{"formula": "α-cristobalite SiO2(101) slab bearing 4.9 single silanols (≡Si-OH) per square nanometer of surface", "case": "band of the torsion of OH bonded to Hf (one mode per cell) at the reacting site before the step Hf-O-H* + SiCl4 → Hf-O-SiCl3* + HCl (earlier: HfCl4 binds at O-H and loses Cl as HCl, then H2O replaces the grafted group's Cl with OH, releasing HCl (three times)), 1.6 nm² cell", "xc": "r2SCAN+rVV10", "remark": "such values missed their lab check in r2SCAN+rVV10; less sure, as it couples to atoms that were held", "harmonic wavenumber [cm-1]": 429, "harmonic wavenumber with D in place of H [cm-1]": 328}
{"formula": "otherwise hydrogen-covered silicon (110) face", "case": "band of the torsion of SiH bonded to Si (mixed with the bend of H bonded to two Si; one mode per cell) at the reacting site after the step SiH3* → SiH* + H2(g) (at two bonded surface atoms (Si-SiH3 and Si-H)), 1.3 nm² cell", "xc": "rev-vdW-DF2", "remark": "the product may have lower forms", "harmonic wavenumber [cm-1]": 506}